## amorphous phase of InGaZnO4 (270 K/ps quench), Zn atom (bonded to 4 O; 2.48 Å from the defect) at interstitial H (charge +1; as a hydroxyl; nearest metals Zn at 2.4 Å, Zn at 2.5 Å, Ga at 2.6 Å, In at 2.8 Å and Zn at 2.8 Å)
DFT (r2SCAN) results
remark: such values missed their lab check; a learned potential made the glass; includes a lasting rearrangement of the glass; the sign means little, as η is near 1
⁶⁷Zn C_Q: -14.7 MHz
η (EFG): 0.98